LDA gives cobalt substituting for Sc at the Σ3 (112)[1$\bar{1}$0] symmetric tilt grain boundary in L1₂ Al$_3$Sc (1.22 solutes per nm² of boundary) (remark: the functionals differ on the solute's moment) a magnetic moment of the Co solute of 0.00 Bohr magnetons.